{"formula": "bare Co(0001)", "case": "surface Co atom (bonded to 9 Co, and to 2 C of the adsorbate; 0.2 Å above the adsorbate-free surface's top heavy atom) beside the adsorbed product of the step ZnEt* → Zn* + Et* (earlier: ZnEt2 dissociates at its bond to Et), coverage 1.19 per nm²", "xc": "r2SCAN ΔSCF on r2SCAN+rVV10 geometries", "remark": "its lab check passed, but had no case like this; the product may have lower forms; about the mean of a spin-split line", "core-level Co 2p3/2 binding-energy shift (relative to the substrate's own line) [eV]": -0.04, "initial-state part of the Co 2p3/2 shift (relative to the substrate's own line) [eV]": -0.13, "final-state (screening) part of the Co 2p3/2 shift (relative to the substrate's own line) [eV]": 0.09}